Simulation summary

According to DFT (r2SCAN), NiFeMn4 [#123] has an rms electron velocity at the Fermi level of 3.11 10⁵ m/s.
At the DFT (r2SCAN) level, BePd2Ca2 [#71] shows an rms electron velocity at the Fermi level of 6.63 10⁵ m/s.
According to DFT (r2SCAN), NbFe2Ir5 [I4/mmm] has an rms electron velocity at the Fermi level of 3.09 10⁵ m/s.
According to DFT (r2SCAN), Mo3Mn3C [Fd-3m] has an rms electron velocity at the Fermi level of 1.84 10⁵ m/s and an ωp↑² − ωp↓² (↑ majority spin, ↓ minority spin) of -0.5 eV².
According to DFT (r2SCAN), ZnMn2H [#119] has an rms electron velocity at the Fermi level of 6.03 10⁵ m/s and an ωp↑² − ωp↓² (↑ majority spin, ↓ minority spin) of 11.8 eV².
At the DFT (r2SCAN) level, Sn3Sr5 [#140] shows an rms electron velocity at the Fermi level of 1.92 10⁵ m/s and an intermediate plasma frequency ωp normalized to the smallest ωp of 1.1.
At the DFT (r2SCAN) level, 2H-tantalum disulfide shows an rms electron velocity at the Fermi level of 3.06 10⁵ m/s and an in-plane ⟨ωp⟩ (r2SCAN) of 3.66 eV.
According to DFT (r2SCAN), Sc3P [#62] has an rms electron velocity at the Fermi level of 1.47 10⁵ m/s.
At the DFT (r2SCAN) level, Ta2GeC [P63/mmc] shows an rms electron velocity at the Fermi level of 6.48 10⁵ m/s.
According to DFT (r2SCAN), PaBaP2 [#166] has an rms electron velocity at the Fermi level of 2.13 10⁵ m/s.
According to DFT (r2SCAN), FeNiSb4 [P2/m] has an rms electron velocity at the Fermi level of 5.82 10⁵ m/s.
According to DFT (r2SCAN), Ru4Ni16Ti3P6 [#5] has an rms electron velocity at the Fermi level of 0.96 10⁵ m/s.